Calculated properties

r2SCAN meta-GGA gives the Mössbauer signal from 197Au nuclei in MgPtAuZn in I-4m2 a gold quadrupole splitting Δ of 1.85 mm/s, an electric field gradient Vzz at Au of 17.5 ×10²¹ V/m² and a ηQ(Au) of 0.00. r2SCAN meta-GGA predicts that Sc2IrAuC in P4/mmm has an electric field gradient Vzz at Ir of -63.5 ×10²¹ V/m² and a ηQ(Ir) of 0.00. HSE06 + spin-orbit coupling predicts that holes in CdZn4S5 in P3m1 has a maximum S²σ/τ at 900 K for abs(S) ≥ 100 μV/K of 15 ×10¹⁰ W/(m K² s). r2SCAN meta-GGA predicts that the Mössbauer signal from 189Os nuclei in Ti8Mo2Os in C2/m has an Os quadrupole coupling constant of 5.90 mm/s, an electric field gradient Vzz at Os of 8.28 ×10²¹ V/m² and a ηQ(Os) of 0.59. r2SCAN meta-GGA predicts that CaYRhPt in P4mm has an electric field gradient Vzz at Pt of -4.72 ×10²¹ V/m² and a ηQ(Pt) of 0.00. r2SCAN+rVV10 gives a V (110) coating on ζ-Fe2N-structured Mo2C (101) (remark: this method failed its lab check) an interface separation energy of 5.07 J m⁻², an adhesion work (no more than twice the surface energy of the metal) of 5.07 J m⁻² and a wetting angle θ of 47 °. r2SCAN meta-GGA predicts that MoRuRhPt in Pmmm has an electric field gradient Vzz at Mo of 0.61 ×10²¹ V/m², a ηQ(Mo) of 0.31, an absolute value of the nuclear quadrupole coupling constant of molybdenum of 0.325 MHz, a highest Mo NQR frequency of 0.096 MHz, an electric field gradient Vzz at Ru of -1.37 ×10²¹ V/m² and a ηQ(Ru) of 0.37. r2SCAN meta-GGA predicts that Y2TiMnSi2 in P-4m2 has a n(Y 4d) per atom summed over filled states of 2.1, a DOS-weighted average of E − EF over occupied Y 4d states of -2.05 eV, a n(Ti 3d) per atom summed over filled states of 2.9, a DOS-weighted average of E − EF over occupied Ti 3d states of -1.65 eV, a n(Mn 3d) per atom summed over filled states of 5.6 and a DOS-weighted average of E − EF over occupied Mn 3d states of -2.67 eV. r2SCAN meta-GGA predicts that MgZn2IrO6 in R3 has a magnetic moment of 0.00 Bohr magnetons per atom. r2SCAN meta-GGA gives the Mössbauer signal from 197Au nuclei in Nb3AuN in Cmcm a gold quadrupole splitting Δ of 3.35 mm/s, an electric field gradient Vzz at Au of 30.6 ×10²¹ V/m² and a ηQ(Au) of 0.45. r2SCAN meta-GGA predicts that BaAu2(SO4)4 in C2/m (at a temperature of 600 K) has a κ-weighted median phonon lifetime for transport along the most conductive direction of 1.7 ps. r2SCAN with HSE06 band edges predicts that a Fe-for-Ba substitution in tetragonal perovskite barium titanate (remark: By its imaginary polar vibration the perfect crystal would distort at 0 K, and these numbers are for the undistorted form) has a ZPL (e⁻ capture at q = +2) of 2.17 eV, a reorganization energy for electron capture by the q = +2 defect of 0.77 eV, a mean phonon energy Eph for capture of an electron by the +2 charge state of 72 meV, a photoluminescence peak energy for radiative recombination of a conduction-band electron with the defect in charge state +2 of 1.41 eV and a full width at half maximum of the emission band at 300 K for electron capture at charge +2 of 0.59 eV. HSE06 + spin-orbit coupling predicts that electrons in Ge5Te4Se in I4/mmm has a S (600 K, doping 1e+18 cm⁻³) of 88 μV/K. r2SCAN+rVV10 with HSE06 band edges predicts that Gd on In's site in In8As7P in F-43m (site 16e at 0.62 0.62 0.62, in the growth that favours it most) has a formation energy with the Fermi level at midgap of 1.77 eV. r2SCAN + spin-orbit coupling predicts that NiCo3Se4 in P-43m has an anisotropy constant K of -0.13 MJ/m³ and a MAE of -0.044 meV per magnetic atom. r2SCAN+rVV10 with HSE06 band edges gives a CsH (100) (Fm-3m)/B4C (010) (Cm) stack a valence band offset ΔEv (positive if lower in B4C) of 0.54 eV and a conduction band offset ΔEc (positive if lower in B4C) of -0.02 eV.